First-principles data

free-standing monolayer 1H-MoS₂ with a 21.8°, S-S-bonded 5-7 tilt boundary and one adsorbed Rh atom, where it lands
functional: r²SCAN+rVV10
remark: this method missed its lab check
vertical distance from the sheet midplane: 1.29 angstrom

one W adatom on free-standing graphene containing a V3 triple vacancy, at the transition state for passing through
functional: r²SCAN+rVV10
vertical distance from the sheet midplane: 0.00 angstrom
Bader effective charge of W, positive for electron loss: 1.68 e
m_Hirshfeld(W): 1.15 Bohr magnetons
spin moment of the whole cell (N↑ − N↓): 0 Bohr magnetons
nearest-neighbour W–C distance: 2.02 angstrom
ΔE_def(sheet): 2.53 eV

single Al atom on freestanding pristine monolayer 1H-WS₂, at the transition state for passing through
functional: r²SCAN+rVV10
vertical distance from the sheet midplane: 0.00 angstrom
Bader effective charge of Al, positive for electron loss: 2.33 e
m_Hirshfeld(Al): 0.07 Bohr magnetons
spin moment of the whole cell (N↑ − N↓): 1 Bohr magnetons
nearest-neighbour Al–W distance: 2.27 angstrom
nearest-neighbour Al–S distance: 2.35 angstrom

Zr adatom on free-standing graphene with a H-passivated six-atom pore (one ring missing), one H on each of the 6 rim atoms, where it lands
functional: r²SCAN+rVV10
remark: this method missed its lab check
vertical distance from the sheet midplane: 1.80 angstrom